{"formula": "Ba₈Bi₅Te", "sg": "I4̄, no. 82", "case": "neutral C interstitial, supercell of 28 atoms", "xc": "HSE06 hybrid DFT", "remark": "doubtful: the average over energy may be far from the value at the Fermi level itself, and can even change the other way", "DOS within ~0.4 eV of EF [states/eV per atom]": 0.241}
{"formula": "C₅Mo₂Si₃", "sg": "Cm, no. 8", "case": "neutral Mo-site vacancy, supercell of 30 atoms", "xc": "GAM", "remark": "doubtful: the average over energy may be far from the value at the Fermi level itself, and can even change the other way", "DOS within ~0.4 eV of EF [states/eV per atom]": 0.408}
{"formula": "Ta3Mo3C4", "sg": "P4mm", "case": "neutral Ta vacancy (site 2 of 3), 40-atom cell", "xc": "HSE06 hybrid DFT", "DOS within ~0.4 eV of EF [states/eV per atom]": 0.359}
{"formula": "Mn2Ge", "sg": "P63/mmc", "xc": "r2SCAN meta-GGA", "DOS within ~0.4 eV of EF [states/eV per atom]": 0.535, "spin polarisation of the electronic states near the Fermi level [%]": -22.65, "largest atomic spin magnetic moment [Bohr magnetons]": 3.453}
{"formula": "NiRu₃Sc₂", "sg": "R3̄m, no. 166", "xc": "MGGAC", "DOS within ~0.4 eV of EF [states/eV per atom]": 0.758}
{"formula": "Pt4SSe5Te2", "sg": "P1", "case": "neutral Se interstitial, 24-atom cell", "xc": "HSE06 hybrid DFT", "DOS within ~0.4 eV of EF [states/eV per atom]": 0.185}
{"formula": "Ni", "sg": "Fm-3m", "case": "Mg substituting for Ni, 1 in 27", "xc": "HSE06 hybrid DFT", "DOS within ~0.4 eV of EF [states/eV per atom]": 0.248, "spin polarisation of the electronic states near the Fermi level [%]": -34.79, "net spin magnetization integrated over the cell [Bohr magnetons]": 22.13, "largest atomic spin magnetic moment [Bohr magnetons]": 0.992}
{"formula": "MoNb₂Ru", "sg": "Fm3̄m, no. 225", "case": "Mo-site Fe, 1 out of 8", "xc": "r2SCAN meta-GGA", "DOS within ~0.4 eV of EF [states/eV per atom]": 0.484, "spin polarisation of the electronic states near the Fermi level [%]": 3.57, "net spin magnetization integrated over the cell [Bohr magnetons]": 2.016, "largest atomic spin magnetic moment [Bohr magnetons]": 2.380}
{"formula": "AlHf₆In", "sg": "P4/mmm, no. 123", "case": "Al-site Cd, 1 out of 4", "xc": "vdW-DF3-opt1", "DOS within ~0.4 eV of EF [states/eV per atom]": 0.787}
{"formula": "Mo₁₃Ti₃", "sg": "Amm2, no. 38", "case": "Ti-site Zr (next to 12 Mo and 2 Ti), 1 out of 6", "xc": "r2SCAN+rVV10", "DOS within ~0.4 eV of EF [states/eV per atom]": 0.596}
{"formula": "AgAu₂Zn", "sg": "P4/mmm, no. 123", "case": "neutral N interstitial, supercell of 32 atoms", "xc": "r2SCAN+SOC", "DOS within ~0.4 eV of EF [states/eV per atom]": 0.237}
{"formula": "S₄Sn₃Te₄Ti", "sg": "C2/m, no. 12", "case": "S-site Cl, 1 out of 12", "xc": "DFT-LDA", "DOS within ~0.4 eV of EF [states/eV per atom]": 0.417}